Within rev-vdW-DF2, an ordered monolayer of the sulfonic acid C4H10O3S (R-SO3H → RSO3* + H*, R = butyl, H* on a surface anion) on bare wurtzite ZnO(10-10) (remark: this kind of calculation missed its lab check) is found to have a surface density that minimises the energy per adsorbed molecule (2.39, 2.98 and 3.98 compared) of 2.98 molecules/nm². An ordered monolayer of the thiol C12H23F3S (R-SH → RS* + ½ H2, R = 12,12,12-trifluorododecyl) on clean NiAl(110) surface was studied in BEEF-vdW on rev-vdW-DF2 geometries (remark: this kind of calculation missed its lab check), where its surface density that minimises the energy per adsorbed molecule (2.89, 3.46 and 4.33 compared) equals 3.46 molecules/nm².